DFT results

| crystal | space group | case | functional | remark | result |
|---|---|---|---|---|---|
| In4Sb3As | P-43m | (111) surface, ending in half a plane of In over Sb3As and, on the other side, ending in half a plane of In over In | r2SCAN+rVV10 | - | γ_avg 0.77 J m⁻²; average isotropic surface stress (positive = tensile) 0.8 N/m |
| α-boron suboxide | - | interstitial H, under the most favorable growth conditions for the defect | r2SCAN with HSE06 band edges | - | defect formation energy E^f for a mid-gap Fermi level 2.34 eV |
| MoZnBa₂O₆ | Fm-3m | (1 0 0) surface plane, ZnMoO₄ termination above O, from the bulk band edges | DFT (r2SCAN) | - | E_vac − E_CBM 4.44 eV |
| Rh₂Ta | Pnma | (0 0 1) surface plane, Rh termination above Ta | DFT (r2SCAN) | - | work function φ 4.24 eV |
| calcium tartrate | C2/c | Ca-site vacancy | r2SCAN+rVV10 with HSE06 band edges | further charges may be stable | charge-state transition level (0/2-) referenced to the VBM 3.01 eV; charge-state transition level (0/2-) under the CBM 3.30 eV |
| YF3 | P-3c1 | Zr on Y's site | r2SCAN with HSE06 band edges | - | ZPL (h⁺ capture at q = 0) 7.18 eV; lattice relaxation energy for hole capture by the 0 charge state 1.91 eV; mean energy of the phonons coupled to hole capture by a centre of charge 0 43 meV; lower bound to the Huang-Rhys S factor for hole capture at a centre in charge state 0 43.9; ΔE_b (classical, nonradiative hole capture, q = 0) 3.64 eV; PL peak position for radiative hole capture by the 0 charge state 5.27 eV |
| PZT 50/50 | Cm | (0 1 0) surface plane, half a layer of O termination above Pb₂ZrTiO₂, from the bulk band edges | DFT (r2SCAN) | - | E_vac − E_CBM 3.22 eV |
| magnesium oxide | - | defect pair of an O-site vacancy and a Sc-on-Mg substitution | DFT (r2SCAN) | at or just beyond a band edge in HSE06 | charge-state transition level (0/-) referenced to the VBM 5.67 eV |